gaseous CoCp(py), name: (cyclopentadienyl)(pyridine)cobalt by ωB97M-V//ωB97X-D3(BJ) (remark: spin-contaminated) -> energy change of the anion on relaxation from the neutral geometry -0.24 eV